{"compound": "KBi", "space_group": "P2₁/c", "method": "r2SCAN+rVV10 shifted to the HSE06 gap", "calculated energy difference ΔE (absorption onset minus band gap) [eV]": 0.07, "direct absorption edge (α = 10 μm⁻¹) [eV]": 1.38, "direct-transition absorption coefficient α(589 nm) [per μm]": 38, "η_max of an ideal 0.5 μm thick solar cell (direct transitions only) [%]": 25.4}
{"compound": "LuCrPoO6", "space_group": "P-31c", "method": "r2SCAN shifted to the HSE06 gap", "calculated energy difference ΔE (absorption onset minus band gap) [eV]": 0.17, "direct absorption edge (α = 10 μm⁻¹) [eV]": 2.20, "direct-transition absorption coefficient α(589 nm) [per μm]": 4.2, "η_max of an ideal 0.5 μm thick solar cell (direct transitions only) [%]": 20.0}